crystal	symmetry	case	theory	magnetization M [μB/atom]
EuAgSeF	P4/nmm	+2% uniaxial strain along [110]	DFT (r2SCAN)	1.7